Calculated properties

Formula, Space group, System, Functional, Remark, Result
amorphous InGaZnO4 of low density (5.53 g/cm³), -, "O atom (bonded to 3 In; 2.82 Å from the defect) at interstitial H (charge +1; as a hydroxyl; nearest metals Zn at 2.3 Å, Zn at 2.4 Å, In at 2.5 Å, Ga at 2.7 Å and Ga at 3.4 Å)", LAK on r2SCAN geometries, such values missed their lab check; a learned potential made the glass, ¹⁷O QCC (C_Q) 5.14 MHz
ordered Hf0.5Zr0.5O2, "Pc, No. 7", "La substituting for Zr, polar orthorhombic phase, Hf and Zr in alternate (001) planes, charge +1, spin 1, about C1 symmetry, nucleus: Hf with 7 O at 2.02 to 2.31 Å, 5.14 Å from the atom with the most spin", DD-PBE0 on HSE06 geometries, "a lower, rearranged state exists; the defect's images may have set the spin's place", spin-up minus spin-down electron count in the atom's Voronoi cell -0.011 electrons
single gas-phase pair of neutral Cd and Tl atoms, -, "lowest electronic state found, relative to the separated-atom limit", scalar-relativistic LDA, "not checked against measurements; lacks spin-orbit coupling, which matters here", energy relative to the separated atoms at R = 1.2 Å 139.9 eV; energy relative to the separated atoms at R = 1.3 Å 91.41 eV; energy relative to the separated atoms at R = 1.4 Å 59.76 eV; energy relative to the separated atoms at R = 1.5 Å 39.07 eV; energy relative to the separated atoms at R = 1.6 Å 25.32 eV; energy relative to the separated atoms at R = 1.8 Å 10.41 eV
amorphous indium-gallium oxide (2:1 In:Ga), -, "O atom (bonded to 1 In and 2 Ga; 2.46 Å from the defect) at interstitial H (charge -1; as H on metal; nearest metals Ga at 1.8 Å, In at 1.8 Å, In at 2.9 Å, Ga at 3.0 Å and Ga at 3.3 Å)", HSE06 on r2SCAN geometries, such values missed their lab check; a learned potential made the glass; usually not the lowest form at this charge, ¹⁷O QCC (C_Q) 2.63 MHz
layered hexagonal (held flat) Ga0.75Sc0.25N with La on 8.33% of the cation sites, -, "stress-free, one quasi-random Ga32Sc12La4N48 cell", r2SCAN+rVV10, not checked against measurements, "energy difference from the wurtzite phase, E − E_wurtzite 256.1 meV per formula unit"
(110) silicon with HfO2 over an interlayer of SiO2, -, O atom (bonded to 2 Si at 1.62 Å with an angle of 126°; 2.5 Å from the defect's centre; 2.5 Å into the amorphous SiO2 from the Si/SiO2 interface at the channel's upper face) at an O vacancy (charge 0; 2.5 Å into the amorphous SiO2 from the Si/SiO2 interface at the channel's upper face) in a stack, HSE06 ΔSCF, atoms' shifts narrowly missed their lab check; one small model of the interface, O 1s BE shift vs. the mean BE inside defect-free a-SiO2 on the channel's top surface -0.22 eV
Zn2SnO4, P4122, "Au on Zn's site, on the 4c site with 4 O neighbours at a mean 1.99 Å", HSE06 hybrid DFT, -, "E_ZPL (hole capture, initial charge -1) 2.05 eV; reorganization energy for hole capture by the q = -1 defect 0.77 eV; mean phonon energy E_ph for capture of a hole by the -1 charge state 56 meV; lower limit on the Huang–Rhys factor for hole capture by a center of charge -1 13.7; crossing-point barrier for nonradiative multiphonon hole capture by the center in charge state -1 0.54 eV; emission peak energy for radiative hole capture in charge state -1 1.29 eV"
zinc blende GaN with Ca on 4.17% of the cation sites and Ta on 2.08% of the cation sites, -, "stress-free, one quasi-random Ga45Ca2TaN48 cell", r2SCAN+rVV10, -, volume per cation site 23.20 Å³